Computed values

ordered HfCuSiAs0.5P0.5 (space group No. 99) by PET-OMat-S (machine-learned potential) (remark: without LO-TO splitting) → ω_max(Γ) 303 cm-1
ordered Ge0.2Si0.8 (space group No. 119) by GFN1-xTB (tight binding) → volume 22.4 Å3/atom
A15 V3Si (space group Pm-3n), -1% uniaxial strain along [110] by MS-PBEl → DOS near EF (about ±0.2 eV) 1.458 states/eV per atom, energy difference ΔE with respect to the unstrained lattice 0.123 meV per atom, uniaxial stress (+ tensile, − compressive) -1.052 GPa
Cl6NbRb (space group No. 148), at 8 GPa by AM05 → ε∞ (isotropic average) 5.037, orientationally averaged refractive index in the long-wavelength limit 2.244, ne − no -0.004
NbPdRu (space group No. 194) by HSE06 hybrid DFT → volume 15.2 Å3/atom
Cu2P (space group Fm-3m) by HSE06 hybrid DFT → lowest Γ-point phonon frequency excluding acoustic modes (imaginary reported as negative) 136.1 cm-1
B2InMn2 (space group No. 65) by DFT-LDA → calculated electronic band gap 0.00 eV
La5Te (space group No. 123), on the lattice of Y5Te by AM05 → DOS near EF (about ±0.2 eV) 1.309 states/eV per atom
Br5ILi2Te (space group No. 8) by rVV10 → mh* (harmonic average over directions) 0.701 m₀, Voigt–Reuss–Hill shear modulus 8.31 GPa, Hill-averaged Young's modulus 21.41 GPa, maximum zone-centre vibrational frequency of the computational cell 261.6 cm-1, mixing energy relative to Li2TeI6 and Li2TeBr6 in the P-31m structure 2.514 meV per atom, Poisson's ratio (Hill) 0.288
ScZn2 (space group No. 65) by DFT-LDA → calculated electronic band gap 0.00 eV
Ag2BeSe4Ti (space group No. 121), on the lattice of BeAg2TiS4 by HSE06 hybrid DFT → calculated smallest direct gap 1.803 eV
Pd2PtTa (space group No. 123) by HISS → volume 15.2 Å3/atom
FeMn2Ni9 (space group No. 164) by optB88-vdW (remark: doubtful: it includes the strain energy of another functional's geometry) → formation energy -0.10 eV per atom
Mo2Se6W (space group No. 8), at 1.5 GPa by GFN1-xTB (tight binding) (remark: doubtful: it relaxed to a cell whose proportions differ from the given one's by over 8%) → lowest Γ-point phonon frequency excluding acoustic modes (imaginary reported as negative) 83.89 cm-1
AlHfTi6 (space group No. 187) by DFT (PBEsol) → polycrystalline P-wave velocity 5.413 km/s, polycrystalline transverse sound velocity 2.707 km/s, Debye temperature ΘD from the average sound velocity 350.4 K
GeO4Sr2 (space group No. 139) by B3LYP → calculated electronic band gap 4.87 eV
AlIn2N3 (space group No. 42) by DFT (PBEsol) → volume 11.5 Å3/atom
BiO4P (space group No. 63) by r2SCAN meta-GGA → lowest Γ-point phonon frequency excluding acoustic modes (imaginary reported as negative) -39.49 cm-1, ε∞ (isotropic average) 3.931, orientationally averaged refractive index in the long-wavelength limit 1.983
Au3SSe3Ta (space group No. 160) by DD-PBE0 → calculated smallest direct gap 1.773 eV
Pb2CdS2Se (space group Cm) by SevenNet-l3i5 (machine-learned potential) → bulk elastic modulus 28 GPa
ScHfIrPd (space group F-43m) by DFT (PBEsol) → second-order elastic constant C44 66.61 GPa, intraband plasma frequency ωp (isotropic average) 5.205 eV, orientation-averaged ρλ product 9.935 10⁻¹⁶ Ω m², Poisson's ratio (Hill) 0.388, polycrystalline P-wave velocity 4.252 km/s, polycrystalline transverse sound velocity 1.821 km/s
hcp Co (space group P63/mmc) by HISS (remark: doubtful: it relaxed to a cell whose proportions differ from the given one's by over 8%) → DOS near EF (about ±0.4 eV) 0.490 states/eV per atom, spin polarisation of the electronic states near the Fermi level -55.79 %, maximum local spin moment 2.136 μB; vs lab value: ordered moment 1.72 μB (for Co, 0 K, neutron diffraction)
Co2Ir2Sb4TeSe3 (space group P1) by SOGGA → calculated electronic band gap 0.40 eV
CaGe3S4 (space group No. 6) by r2SCAN+rVV10 (remark: doubtful: this method may have relaxed the cell to another structure than the given one; without LO-TO splitting) → ω_max(Γ) 350 cm-1
CaLa2O6Zr (space group No. 146) by SevenNet-l3i5 (machine-learned potential) → second-order elastic constant C44 48.26 GPa, Poisson's ratio (Hill) 0.289, polycrystalline P-wave velocity 5.569 km/s, polycrystalline transverse sound velocity 3.033 km/s, Debye temperature ΘD from the average sound velocity 404.4 K
GeH6Na2O6 (space group No. 148) by DFT (PBEsol) → εs 8.5
Cd3LaLuSc (space group No. 139), on the lattice of LaLuScAg3 by r2SCAN meta-GGA → average nearest-neighbor distance ⟨dNN⟩ 3.043 Å, average Cd-site bond length (first coordination sphere) 3.261 Å
GeMoO8Y2 (space group No. 82) by r2SCAN+D3(BJ) (remark: doubtful) → mh* (harmonic average over directions) 3.291 m₀
BiBr5INa2Tl (space group No. 1) by DFT (PBEsol) → formation energy -1.16 eV per atom
BeHgS3Zn (space group No. 44), +1.5% biaxial strain in the (100) plane, other dimensions held by r2SCAN+D4 → lowest Γ-point phonon frequency excluding acoustic modes (imaginary reported as negative) 33.21 cm-1, ε∞ (isotropic average) 6.291, orientationally averaged refractive index in the long-wavelength limit 2.508
ordered PbS0.25Se0.5Te0.25 (space group No. 160), at 4 GPa by GFN1-xTB (tight binding) → lowest Γ-point phonon frequency excluding acoustic modes (imaginary reported as negative) 35.79 cm-1
ordered Ca2AsBr0.5I0.5 (space group No. 166) by DFT (PBEsol) (remark: without LO-TO splitting) → ω_max(Γ) 234 cm-1